DFT results

Task: estimate the r²SCAN result for off-center N on Si's site in nickel monosilicide [Pnma, No. 62].
Answer: relaxation volume in a 192-site supercell -2.3 Å3, nearest defect atom–Si distance 1.87 angstrom, N defect-atom offset from the site center, Δr 0.76 angstrom and Q_Bader(N), defect atom -1.75 e

Q: What does DD-PBE0 on r2SCAN geometries give for an interstitial metal atom, La, in a-SiN:H with hydrogen concentration of 20 at.% (most stable site in each amorphous cell, cell-averaged) (remark: not checked against measurements; the glass is a bond-switching model; the guest binds to a flaw of the glass in some cells)?
A: The trap level Et − Ev (3+/+) is 2.01 eV.

Task: estimate the optB88-vdW//rev-vdW-DF2 result for Al(CH3CH(CH2)CH3)3Cl* → Al(CH3CH(CH2)CH3)2Cl* + CH3CH(CH2)CH3* on the Al/Co-terminated CoAl(110) surface (remark: this method puts whole depositions too far uphill).
Answer: surface reaction energy ΔE, each adsorbate in its own cell -0.83 eV

Task: estimate the ωB97X-D3(BJ) result for gaseous AlH3(PMe3) (name: trihydrido(trimethylphosphine)aluminium).
Answer: ZPVE 3.681 eV

Task: estimate the optB88-vdW//rev-vdW-DF2 result for the reaction Ti(N(CH3)2)2CpN* → Ti(N(CH3)2)2(Cp)* + N* on N/Ti-terminated TiN(100) (remark: this method puts whole depositions too far uphill).
Answer: surface reaction energy ΔE, each adsorbate in its own cell 1.58 eV

Q: What does r2SCAN+rVV10 with HSE06 band edges give for P on Te's site in trigonal Te [P3121] (in the growth that favours it most, with chemical potentials relative to the elements of 0 eV for P and 0 eV for Te) (remark: an unsure finite-size correction; not checked against measurements)?
A: The formation energy at the VBM for charge state -1 is 1.09 eV and the formation energy (EF = Eg/2) is 0.79 eV.

Q: What does PBEsol ΔSCF on r2SCAN+rVV10 geometries give for an N atom (in C12H34N4Zr; bonded to H, 2 C and Zr) of reacted Zr(NEtMe)4 (turned into C12H34N4Zr (with H2 from the slab, on O)) on amorphous SiO2 surface with OH at an areal density of 4.1 nm⁻² (adsorbed at a surface density of 0.69 × 10¹⁴ per cm²) (remark: not checked against measurements; one small patch, and a learned potential made the glass; the surface is metastable, as it has a lower form; other products may be lower)?
A: The ΔEB(N 1s) relative to N bound to 2 C and Zr in TEMAZr vapor is 3.19 eV.

Task: estimate the r²SCAN result for a free-standing 0.78 nm thick (111) film of ruthenium monoaluminide [Pm-3m, No. 221] (thickness 9 atomic layers, two Al-terminated surfaces, plus an ordered top-side H adlayer, areal density 6.5 at./nm²).
Answer: geometry-optimised interlayer separation (layers 1 and 2 from the top) 0.676 angstrom, geometry-optimised interlayer separation (layers 2 and 3 from the top) 0.980 angstrom and geometry-optimised interlayer separation (layers 3 and 4 from the top) 0.847 angstrom

Task: estimate the r2SCAN+rVV10//rev-vdW-DF2 result for cyclo[CH(SiH2)CHCHCHCH](ads) → cyclo[CH(SiH)CHCHCHCH](ads) + H(ads) over Si-terminated NiSi2 (111) (remark: the same calculation in rev-vdW-DF2 missed its lab check; the saddle has no imaginary mode on a rigid slab; the barrier may be too low, as DFT didn't follow the whole path).
Answer: activation energy from the adsorbed reactant 0.95 eV

Q: What does r²SCAN give for an O atom (bonded to 3 In and 1 Zn; 2.91 Å from the defect) at interstitial H (charge +1; as a hydroxyl; nearest metals Zn at 2.3 Å, Zn at 2.6 Å, Zn at 2.7 Å, In at 2.8 Å and In at 2.8 Å) in amorphous In-Ga-Zn oxide (In:Ga:Zn = 4:2:3) (remark: such values missed their lab check; a learned potential made the glass)?
A: The oxygen-17 quadrupolar coupling C_Q is 1.68 MHz and the ηQ is 0.53.

Task: estimate the HSE06 (partly with r2SCAN force constants) + T-matrix and Boltzmann transport result for the point defect H_i in w-aluminium nitride (defects of charge +1 at 1×10²⁰ cm⁻³, no scattering by free electrons or holes, mean over crystal directions) (remark: the same calculation in r2SCAN missed its lab check on dopants that give free carriers; the defect's scattering is probably a little low; rough, as an atom is too loosely held to be harmonic).
Answer: LTC at 300 K with the defect modelled as massless and altering only the interatomic force constants 134 W m⁻¹ K⁻¹

Q: What does r²SCAN give for O interstitial in an amorphous In-Ga mixed oxide (In:Ga = 1:1 by moles of metal) (at a site where it rests at charge 0 as a peroxide ion, with O bonded to In at 2.17 Å, In at 2.19 Å, and O bonded to Ga at 1.96 Å, Ga at 2.20 Å, In at 2.29 Å) (remark: a learned potential made the glass; not checked against measurements, and a related check on crystals missed; the RPA puts such levels lower in energy; one site in one model)?
A: The trap depth Ec − Et (0/2-) is 0.87 eV.

Task: estimate the ωB97M-V//ωB97X-D3(BJ) result for the gas-phase ion-pair formation e⁻ + HfMeCl3 → HfCl3⁺ + CH3⁻ + e⁻ (remark: not checked against measurements).
Answer: thermochemical threshold at 0 K 11.14 eV

Task: estimate the HSEsol result for the (Li_Ga–O_N) defect complex in wurtzite gallium(III) nitride [P6_3mc, No. 186] (ground-state configuration in each charge state) (remark: not checked against measurements).
Answer: trap level Et − Ev (0/-) 0.67 eV, pressure coefficient of the (0/-1) charge transition level with respect to the valence band edge -8 meV/GPa and pressure dependence of the (0/-1) level depth below EC, d(EC − ET)/dP 45 meV/GPa

Q: What does RPBE//rev-vdW-DF2 give for the reaction CH3CH(CH3)CHC(CH3)CH3* → CH3C(CH3)CHC(CH3)CH3* + H* on Ru(10-11) (remark: the reactant is unbound in this method, so this means little)?
A: The activation energy from the adsorbed reactant is 0.41 eV.

Q: What does ωB97M-V/SMD//B3LYP-D4 give for the aqueous cleavage of the Si-N bond of SiF3-N(SiH3)2 (a cluster model of silicon nitride) by OH⁻ (3 further explicit waters, etchant at 1 mol/L, associative path) (remark: this method missed its lab check; the change with temperature is unreliable; ωB97M-V's Si-N barriers are far below those from measured etch rates)?
A: The activation free energy at 80 °C (largest rise from the reactants or any earlier minimum) is 86.8 kJ mol⁻¹ and the per-bond log10 TST rate (rate in s⁻¹) for 1 M etchant at T = 80 °C is 0.0.

Task: estimate the r2SCAN+rVV10 result for RP-phase Sr2TiO4 with 4 Pb_Sr per 4 f.u. (most stable of the configurations tested, unstressed P21/m structure) (remark: not checked against measurements).
Answer: O contribution to the valence band maximum 0.76, Pb contribution to the valence band maximum 0.22, Ti-projected weight of the conduction band edge 0.86 and O-projected weight of the conduction band edge 0.11

Task: estimate the r2SCAN+rVV10 result for the reaction Ni* + 2 Cl* + 2 CH3OH(g) → Ni vacancy + Ni(OCH3)2(g) + 2 HCl(g) at a top Ni atom (originally bonded to 5 Cl) on NiCl2(10-14) facet (1.44 nm² slab cell) (remark: this method missed its lab check on which materials etch).
Answer: ΔE_overall per atom removed 4.83 eV

Q: What does r²SCAN give for the (-203) twin grain boundary of β-Ga2O3 (remark: not checked against measurements)?
A: The single-crystal cleavage work parallel to the boundary planes is 2.92 J/m^2.

Task: estimate the transition-state theory on HSE06-D3(BJ)//r2SCAN+rVV10 result for the reaction O-H* + Hf(NMe2)4 → O-Hf(NMe2)3* + HNMe2 (Hf(NMe2)4 = tetrakis(dimethylamido)hafnium) at a full inhibitor layer of trimethoxy(propyl)silane (bound by Si(nPr)(OMe)3 + H* → SiC5H13O2* + CH4O; 1.6 per nm²), less one molecule per cell, on a-Ta2O5 slab with 4.7 surface OH per nm² (surface cell area 1.27 nm², p = 10 Pa) (remark: not checked against measurements; a higher saddle may lie on the way; an unconfirmed saddle; one patch of a glass that a learned potential made; the slab has a lower form; with estimated vibrations).
Answer: log10 of the net rate per site in s⁻¹ at 150 °C, for this reaction in the absence of competing ones 4.1, log10 of the net rate per site in s⁻¹ at 250 °C, for this reaction in the absence of competing ones 3.7 and log10 of the net rate per site in s⁻¹ at 350 °C, for this reaction in the absence of competing ones 2.3

Task: estimate the HSE06 on r2SCAN geometries result for an O atom (bonded to 4 In; 3.21 Å from the defect) at interstitial H (charge -1; as H on metal; nearest metals In at 1.9 Å, In at 2.0 Å, Ga at 2.8 Å, Ga at 3.0 Å and In at 3.5 Å) in In-Ga-Zn oxide (amorphous, 3:2:1 metal atomic ratio) (remark: such values missed their lab check; a learned potential made the glass; the structure isn't a minimum in HSE06; usually not the lowest form at this charge).
Answer: oxygen-17 quadrupolar coupling C_Q 3.14 MHz

Task: estimate the LAK on r2SCAN geometries result for 4H-SiC (P63mc) with Al on 2.08% of the Si sites (1.0×10²¹ cm⁻³) (periodic array of neutral dopants, site beside 4 C (hexagonal), at the undoped r2SCAN lattice, site symmetry 3m, no spin-orbit coupling) (remark: not checked against measurements; another form is close in energy, and other methods may prefer it).
Answer: E_VBM − EF (pristine host, rigid bands, equal hole concentration) 0.165 eV and rigid-band density of states at the Fermi level of the undoped host at the same hole concentration 9.2e+21 per eV per cm³

Q: What does transition-state theory on ωB97M-V//r2SCAN+rVV10 give for the etch step H2O2(g) → H2O (near the surface, with no covalent bond to it) + O (on the site's own Si and its neighbour Si), with the surface's Si-Si parted (the first reaction of H2O2 near the Si-H end group's bond of (*Si)2(*SiH)SiH) on Si(100) 2×1 with both atoms of every dimer bearing one H (1.18 nm² slab cell) (remark: r2SCAN+rVV10 missed its lab check on barriers; another bond may react more easily)?
A: The log10 r (r in s⁻¹ per free site) from the gas phase at 1 Torr, 25 °C is -17.6, the log10 r (r in s⁻¹ per free site) from the gas phase at 1 Torr, 250 °C is -8.9, the log10 r (r in s⁻¹ per free site) from the gas phase at 1 Torr, 600 °C is -4.1, the log10(k/s⁻¹) from the adsorbed state at 25 °C is -11.8, the log10(k/s⁻¹) from the adsorbed state at 250 °C is -1.4 and the log10(k/s⁻¹) from the adsorbed state at 600 °C is 4.1.

Q: What does r2SCAN-D4//ωB97X-D3(BJ) give for the dissociation of MnOF into MnF and O in the gas phase (remark: not checked against measurements)?
A: The dissociation energy at 0 K is 4.28 eV.